{"formula": "4H-silicon carbide", "case": "point defect V_Si, 4H polytype, charge -1, spin 3/2, on the hexagonal site of Si, about C3v symmetry, nucleus: C with 4 Si at 1.88 to 1.91 Å, 2.96 Å from the atom with the most spin, mean of 3 alike", "xc": "DFT-HSE06", "isotropic HFCC for ¹³C [MHz]": 5.19, "dipolar ¹³C hyperfine coupling constant T (A∥ = a_iso + 2T) [MHz]": 1.14, "spin-up minus spin-down electron count in the atom's Voronoi cell [electrons]": 0.030, "atomic s spin population ρs (PAW sphere) [electrons]": 0.003, "PAW-sphere p spin population of the atom [electrons]": 0.016}
{"formula": "Cl⁺ elimination from MgCl(NH₂)⁺ in vacuum to yield Mg(NH₂)", "xc": "ωB97M-V//ωB97X-D3(BJ)", "remark": "not checked against measurements", "energy of dissociation at 0 K [eV]": 8.96}
{"formula": "clean Si₀.₅Ge₀.₅(100)-p(2×2) with buckled dimers", "case": "surface Ge atom (bonded to Si and 2 Ge; level with the surface's top heavy atom)", "xc": "r2SCAN ΔSCF on r2SCAN+rVV10 geometries", "remark": "one random arrangement of the alloy; a 3p hole stands in for the 3d one", "Ge 3d5/2 core ionization energy (vacuum-level reference, calibrated using one measured peak) [eV]": 33.40, "Ge 3d5/2 core-level shift with respect to the substrate line [eV]": -0.52, "Ge 3d5/2 initial-state shift vs. the substrate line [eV]": -0.50, "final-state relaxation term in BE(Ge 3d5/2) − BE(substrate Ge 3d5/2) [eV]": -0.02}
{"formula": "OH-covered a-SiO₂ with 4.1 OH nm⁻²", "case": "reaction O-H* + AlMe2(OiPr) → O-AlMe(OiPr)* + CH4 (first ligand exchange), 1.45 nm² cell", "xc": "HSE06-D3(BJ)//r2SCAN+rVV10", "remark": "not checked against measurements; includes a rearrangement after desorption; one patch of a glass that a learned potential made; the reference surface relaxed to a lower form", "desorption energy E_des (gaseous product) [eV]": -0.76}